First-principles data

Task: estimate the rev-vdW-DF2 result for HgAg2GeTe4 (I-42m) (+1.5% biaxial strain in the (100) plane).
Answer: volume 34 Å³ per atom

Q: What does DFT-HSE06 give for WMnBaO6 (P312) (-2% uniaxial strain along [11-20])?
A: The net magnetic moment is 0.3 μB per atom.